DFT results

At the r2SCAN+DMFT at 600 K with a fixed double counting, paramagnetic level, hexagonal CoIn₂La₆ (P6̄2m) (double counting: fixed, bands: r2scan, kelvin: 600) shows a DMFT bandgap Eg in the PM phase of 0.0 eV.
At the r2SCAN+DMFT at 600 K with a fixed double counting, paramagnetic level, tetragonal Ga₃Ta₅ (I4/mcm) shows a DMFT bandgap Eg in the PM phase of 0.0 eV, a DMFT mass enhancement 1/Z of 1.06, a coefficient of the T-linear electronic heat capacity per formula unit in DMFT of 11.0 mJ/(mol K²), a largest DMFT instantaneous on-site magnetic moment (z component) of 1.67 μB and a largest persistent on-site moment along one axis in the paramagnetic DMFT solution of 0.07 μB.